{"compound": "CsNdS2", "space_group": "P6_3/mmc", "method": "r2SCAN+rVV10 and r2SCAN", "average ħω_LO [meV]": 33}
{"compound": "PbAlO(BO3)", "space_group": "Pnma", "method": "r2SCAN", "average ħω_LO [meV]": 60}
{"compound": "InPSeS3", "space_group": "P1", "method": "r2SCAN+rVV10 and r2SCAN", "average ħω_LO [meV]": 26}
{"compound": "ZnInON", "space_group": "Pca2_1", "method": "r2SCAN", "average ħω_LO [meV]": 66}
{"compound": "Ag3TaSe3S", "space_group": "R3m", "method": "r2SCAN+rVV10 and r2SCAN", "average ħω_LO [meV]": 26}
{"compound": "Cs2PdI2Cl4", "space_group": "I4/mmm", "method": "r2SCAN+rVV10 and r2SCAN", "average ħω_LO [meV]": 12}
{"compound": "K2TiS3", "space_group": "C2/c", "method": "r2SCAN+rVV10 and r2SCAN", "average ħω_LO [meV]": 33}
{"compound": "Sc2Se2S", "space_group": "Immm", "method": "r2SCAN", "average ħω_LO [meV]": 41}
{"compound": "Al2Se2S", "space_group": "Imm2", "method": "r2SCAN+rVV10 and r2SCAN", "average ħω_LO [meV]": 43}
{"compound": "wolframite-type scandium tantalate", "space_group": "P2/c", "method": "r2SCAN", "average ħω_LO [meV]": 85}
{"compound": "PdGeS3", "space_group": "C2/m", "method": "r2SCAN+rVV10 and r2SCAN", "average ħω_LO [meV]": 41}
{"compound": "antiperovskite Ca3BiN", "space_group": "Pm-3m", "method": "r2SCAN", "average ħω_LO [meV]": 37}